Calculated properties

When the gas-phase silylation Pt(CH3)3Cp + SiH4 → Pt(SiH3)(CH3)2Cp + CH4 is calculated with ωB97M-V on a saddle from the learned potential OrbMol-v2 (remark: not checked against measurements; DFT didn't confirm this saddle), the transition-state electronic energy relative to the separated reactants (singlet path, step 2 of 2) is 122.7 kJ/mol.
We ran r²SCAN molecular dynamics on one impact of a neutral 5 eV F atom on free sheet of graphene (incident along the normal, aimed at a point 0.1 Å from the highest C atom, on a line that passes 0.10 Å from C at the top and 1.36 Å from C at the top, slab at 0 K, depths below the host's highest atom, negative above it) (remark: one trajectory, not a mean) and found that its distance from the projectile to its nearest atom (at 1.1 fs) is 2.96 Å, its distance from the projectile to its nearest atom (at 8.9 fs) is 2.32 Å, its distance from the projectile to its nearest atom (at 16.7 fs) is 1.65 Å, its distance from the projectile to its nearest atom (at 24.7 fs) is 1.10 Å, its distance from the projectile to its nearest atom (at 32.6 fs) is 1.68 Å and its distance from the projectile to its nearest atom (at 53 fs) is 2.94 Å.
We ran ωB97M-V/SMD//B3LYP-D4 on aqueous-phase scission of the gallium–phosphorus bond in Ga(OH)$_2$(H$_2$O)-PH$_2$ (a molecular model for GaP) by H$_3$PO$_4$ (no further explicit solvent waters, etchant at 1 M, metal binds the new group first) (remark: this method missed its lab check; the change with temperature is unreliable; the metal has fewer neighbors than in many solids, so may react far more easily than its film; the metal may hold too few waters; ωB97M-V's barriers on metals are below measured ones) and found that its Gibbs energy barrier at 80 °C (largest rise from the reactants or any minimum reached first) is 64.4 kJ/mol, its log10 of the Eyring rate per bond in s⁻¹ (80 °C, 1 mol/L of etchant) is 3.3, its Gibbs energy barrier at 160 °C (largest rise from the reactants or any minimum reached first) is 64.9 kJ/mol and its log10 of the Eyring rate per bond in s⁻¹ (160 °C, 1 mol/L of etchant) is 5.1.
We ran PBE0-D3(BJ)/SMD//B3LYP-D4 on Si-O bond breaking by H$_2$O$_2$(aq), without O-O scission, in SiO$_2$ modeled as a SiF$_3$-OSiH$_3$ cluster (3 extra explicit H2O, [etchant] = 1 M, associative pathway) (remark: this method missed its lab check) and found that its Gibbs energy of the reactant complex relative to the separated reactants (25 °C) is 33.4 kJ/mol, its Gibbs energy of the first transition state relative to the separated reactants (Si-O forms, 25 °C) is 39.7 kJ/mol, its Gibbs energy of the first intermediate relative to the separated reactants (adduct, 25 °C) is 18.7 kJ/mol, its Gibbs energy of the second transition state relative to the separated reactants (H transfer, 25 °C) is 29.7 kJ/mol, its Gibbs energy of the second intermediate relative to the separated reactants (adduct, 25 °C) is 20.0 kJ/mol and its Gibbs energy of the third transition state relative to the separated reactants (Si-O forms and H transfer, 25 °C) is 62.0 kJ/mol.
We ran harmonic transition-state theory on r²SCAN+rVV10//rev-vdW-DF2 on the elementary step AlH$_3$(ads) + CuCl(ads) → AlH$_3$Cl(ads) + Cu(ads) on θ-CuAl$_2$(101) (Al/Cu termination) (remark: the same calculation in rev-vdW-DF2 missed its lab check on barriers) and found that its log10 of the forward rate constant in s⁻¹ (200 °C, per site at unit coverages) is 9.5, its log10 of the forward rate constant in s⁻¹ (300 °C, per site at unit coverages) is 10.0, its log10 of the forward rate constant in s⁻¹ (400 °C, per site at unit coverages) is 10.4 and its log10 of the backward rate constant in s⁻¹ (300 °C, per site at unit coverages) is 10.3.
We ran DLPNO-CCSD(T)/CBS//B3LYP-D4 plus ωB97M-V/SMD solvation on the aqueous cleavage of the Si-O bond of Si(OSiH3)(OH)2-OSiH3 (a cluster model of SiO2) by HF2⁻ (1 further explicit water, etchant at 1 mol/L, associative path) (remark: this method missed its lab check; with so few waters the separated reactants lie too high, so the etchant seems too reactive) and found that its Gibbs energy of the reactant complex relative to the separated reactants (25 °C) is 12.4 kJ/mol, its Gibbs energy of the first transition state relative to the separated reactants (Si-F forms, 25 °C) is 41.8 kJ/mol, its Gibbs energy of the intermediate relative to the separated reactants (adduct, 25 °C) is 29.5 kJ/mol, its Gibbs energy of the second transition state relative to the separated reactants (Si-O breaks and H transfer, 25 °C) is 40.6 kJ/mol and its Gibbs energy of the product complex relative to the separated reactants (25 °C) is 13.8 kJ/mol.
We ran r²SCAN+rVV10 on polar orthorhombic (Pca21) HfO2 with Gd on 6.25% of the cation sites and compensating vacancies on 1.56% of the O sites (clamped to the polar phase's (111) plane at +3% biaxial strain, in its own lowest orientation, one quasi-random Hf30Gd2O63 cell) and found that its volume per cation site is 34.69 Å³ and its mean in-plane stress (positive if tensile) is 8.4 GPa.
When molybdenum replacing tin in tetragonal rutile tin dioxide (overall spin moment 1 μB when the defect charge is +1, 2 μB when it is 0) is calculated with DD-r²SCAN (remark: such barriers missed their lab check, and real ones can be far lower), the classical capture barrier from the configuration-coordinate curves (electron capture at charge +1) is 0.00 eV, the Marcus capture barrier (electron capture at charge +1) is 0.00 eV, the classical capture barrier from the configuration-coordinate curves (hole capture at charge 0) is 1.27 eV and the Marcus capture barrier (hole capture at charge 0) is 1.25 eV.
We ran r²SCAN + T-matrix and Boltzmann transport on platinum replacing gallium in wurtzite gallium nitride (P6$_3$mc, No. 186) (defect conc. 1E20/cm3, q = -1, 2 unpaired e⁻, excl. free-carrier scattering) (remark: this method missed its lab check on dopants that give free carriers; the defect's scattering is probably a little low; leaves out scattering by the defect's spin or reorientation) and found that its mean phonon-defect scattering rate (1 THz) is 4.7 ns⁻¹, its mean phonon-defect scattering rate (1.5 THz) is 550 ns⁻¹, its mean phonon-defect scattering rate (2 THz) is 44 ns⁻¹, its mean phonon-defect scattering rate (3 THz) is 69 ns⁻¹, its mean phonon-defect scattering rate (4 THz) is 84 ns⁻¹ and its mean phonon-defect scattering rate (6 THz) is 72 ns⁻¹.
When t-phase ZrO$_2$ (P42/nmc) doped with 12.5% Al on the cation sublattice and charge-balanced by 3.12% O-site vacancies, with neighbouring-site clustering of the dopants (Zr$_{28}$Al$_4$O$_{62}$ cell at its equilibrium lattice parameters) is calculated with HSE06 (remark: not checked against measurements; the tetragonal cell is distorted, and is tetragonal only on average), the mean optical permittivity is 4.45.
When interstitial germanium in cubic scandium oxide (most stable configuration on the diffusion path) is calculated with HSE06 (remark: not checked against measurements), the relaxation volume (charge +4, Fermi level at the valence band top) is 12.7 Å³ and the relaxation volume (charge +4, Fermi level at the conduction band bottom) is 18.0 Å³.
We ran rev-vdW-DF2 on the band of the C-C stretch of CH3 bonded to C (mixed with the rock of CH3 bonded to C; O-C stretch of CH bonded to two C and O; the lower in wavenumber of 2 such; one mode per cell) at the reacting site after the step AlMe2(OiPr) → AlMe(OiPr)* + Me* on bare (110)-oriented Mo (A$_{cell}$ = 1.1 nm²) (remark: the product may have lower forms) and found that its mean length of the stretching bonds is 1.515 Å.
When a shorted capacitor of polar (Pca21) ZrO2 (111) between Ru(0001) electrodes (6 cation planes thick, hcp Ru strained to fit the film, abrupt single-domain model, polarization counted from cubic fluorite, with 1/2 N added for each outermost cation at its top interface, at the bottom electrode) is calculated with PBEsol with a finer k-mesh on r²SCAN+rVV10 geometries (remark: the same calculation in r2SCAN+rVV10 missed its lab check; includes any change in the interface's bonding), the change in the electron barrier on polarization switching (pointing away from the electrode minus toward it) is -0.17 eV.
When an O atom (bonded to 1 Ga and 2 Zn at 1.82 to 1.97 Å) (the lower in coupling of 2 such) in amorphous Ga-Zn mixed oxide with a molar Ga-to-Zn ratio of 1:5 (undefected host, quenched structure no. 4) is calculated with HSE06 on r²SCAN geometries (remark: such values missed their lab check; a learned potential made the glass), the quadrupole coupling C_Q of ¹⁷O is 4.17 MHz.
When dissolved Ir in Nb (Im-3m) is calculated with RPBE on r²SCAN geometries (remark: the same calculation in r2SCAN missed its lab check on differences between solutes), the equilibrium activation energy of diffusion by vacancies, from its most stable site is 4.15 eV.
When an O atom (neighbours Ga at 1.86 Å (which has 4 O), Ga at 2.04 Å (5 O), Zn at 2.14 Å (5 O), In at 2.41 Å (6 O); 2.33 Å from the defect) at an O vacancy (charge +2; the missing O was bonded to 2 Ga and 1 Zn; nearest metals Ga at 2.0 Å, Zn at 2.2 Å, Ga at 2.2 Å, Ga at 2.9 Å and Ga at 2.9 Å) in non-crystalline In–Ga–Zn oxide with [In]:[Ga]:[Zn] = 1:3:2 is calculated with HSE06 on r²SCAN geometries (remark: such values missed their lab check; a learned potential made the glass), the quadrupole coupling C_Q of ¹⁷O is -2.52 MHz and the field-gradient asymmetry η is 0.48.